DFT-HSE06 predicts that MgMnW2O8 in P2 (1 + 1 superlattice) (remark: not the ground state) has a largest on-site spin moment of 4.370 μ_B.

DFT-PBEsol predicts that Hf2Zr2MnFe3 in No. 123 (4 + 4 superlattice) (remark: doubtful) has a largest on-site spin moment of 0.136 μ_B.

DFT-HSE06 predicts that an atomically thin sheet of CrSCl (two layers, parallel, Cl over Cl) has a largest on-site spin moment of 2.992 μ_B.

TASK predicts that Eu4Bi2O in No. 139 has a largest on-site spin moment of 6.618 μ_B.